Computed values

formula & case & method & remark & result \\
\hline
NH3 adsorbed on Ru(10-15) & - & r²SCAN+rVV10//rev-vdW-DF2 & the same calculation in rev-vdW-DF2 missed its lab check & adsorption energy E_ads (negative = bound) -1.48 eV \\
SiClI3(ads) on IrSi(011) (b < a < c setting) with outermost Si layer & - & optB88-vdW//rev-vdW-DF2 & the same calculation in rev-vdW-DF2 missed its lab check; some starts fell apart, so it may be short-lived & adsorption energy E_ads (negative = bound) -0.97 eV; formation energy w.r.t. HCl(g) + SiH4(g) + HI(g) + H2(g) -3.80 eV \\
adsorbed BH3 on amorphous HfO2 at an OH coverage of 6.7 groups per nm² & coverage 0.84 × 10¹⁴ cm⁻², molecular state & rev-vdW-DF2//r²SCAN+rVV10 & not checked against measurements; one small patch, and a learned potential made the glass; counts from the monomer, though the vapour can be largely dimers & adsorption energy (negative if bound) -1.76 eV \\
H2S adsorbed on zinc-blende ZnS(110), with one H2S for each top Zn, a third of them split into SH and H & coverage 0.82 × 10¹⁴ cm⁻², molecular state & HSE06-D3//r²SCAN+rVV10 & not checked against measurements & adsorption energy (negative if bound) -0.35 eV \\
atomic F adsorbed on dried amorphous SiO2, with strained, exposed Si and 1.4 free OH per nm² & surface coverage 0.69 /nm² & HSE06-D3//r²SCAN+rVV10 & the same calculation in r2SCAN+rVV10 missed its lab check; one small patch, and a learned potential made the glass; the surface is metastable, as it has a lower form & adsorption energy (negative if bound) -2.72 eV; adsorption energy relative to ½ F2 -1.95 eV \\
AlMe adsorbed on bare Cu(111) & coverage 1.14 × 10¹⁴ cm⁻², molecular state & r²SCAN+rVV10 & this method missed its lab check & adsorption energy (negative if bound) -3.32 eV \\
SiH2Br2 adsorbed on the Mo (321) facet & - & RPBE//rev-vdW-DF2 & the same calculation in rev-vdW-DF2 missed its lab check; some starts fell apart, so it may be short-lived & adsorption energy E_ads (negative = bound) -0.03 eV; formation energy E_f with respect to gaseous HBr, SiH4 and H2 -1.42 eV \\
CF adsorbed on hydroxylated α-Al2O3(0001), with 15.3 bridging OH per nm² & coverage 0.73 per nm², intact & rev-vdW-DF2//r²SCAN+rVV10 & not checked against measurements & adsorption energy (negative if bound) -1.06 eV \\
Pt(MeCp)Me3 adsorbed on fluorinated β-Ga2O3(010), with 2.9 terminal F and 8.7 bridging F per nm² & coverage 0.73 × 10¹⁴ cm⁻², molecular state & HSE06-D3//r²SCAN+rVV10 & not checked against measurements; the surface is metastable, as it has a lower form; a bond of the surface opens & adsorption energy (negative if bound) -1.40 eV \\
iPrOH adsorbed on Si(111), with one H on each top Si atom & coverage 0.87 per nm², intact & r²SCAN+rVV10 & not checked against measurements & adsorption energy (negative if bound) -0.26 eV \\
adsorbed NH2 on clean TiN(100) & coverage 0.86 × 10¹⁴ cm⁻², molecular state & r²SCAN+rVV10 & this method missed its lab check & adsorption energy (negative if bound) -2.96 eV \\
Hf(OMe)4 adsorbed on amorphous Si2N2O with 1.7 NH2, 3.4 OH and 3.4 NH per nm² & coverage 0.85 × 10¹⁴ cm⁻², molecular state & r²SCAN+rVV10 & not checked against measurements; one small patch, and a learned potential made the glass; counts from the monomer, though the vapour can be largely dimers; the surface is metastable, as it has a lower form & adsorption energy (negative if bound) -1.57 eV \\